## AgCuSe (space group P4/nmm)
r²SCAN+rVV10 results
energy of formation: -0.1 eV per atom